Calculated properties

HSE06 on r2SCAN geometries predicts that a Ga atom (neighbours O at 1.88, 1.88 and 1.94 Å; H at 1.61 and 2.03 Å; nearest metal Ga at 3.00 Å; 1.61 Å from the defect) at an O vacancy holding two H (charge +1; as two H on metals; the missing O was bonded to 2 Ga and 1 Zn; nearest metals Ga at 1.8 Å, Ga at 2.2 Å, Zn at 2.3 Å, Ga at 2.9 Å and Ga at 3.2 Å) in a-Ga-Zn-O (cation ratio Ga:Zn = 5:1) (remark: a learned potential made the glass; the structure isn't a minimum in HSE06; this method's Ga and In couplings were 30 to 70% too small in two measured radicals; the isotropic part lacks core polarization; this form is never the stable one in HSE06) has a Fermi contact term of the ⁶⁹Ga nucleus of -190 MHz, a gallium-69 principal hyperfine value of least magnitude of -161 MHz, a principal ⁶⁹Ga hyperfine coupling constant of intermediate magnitude of -200 MHz and a ⁶⁹Ga hyperfine tensor eigenvalue of greatest magnitude of -207 MHz.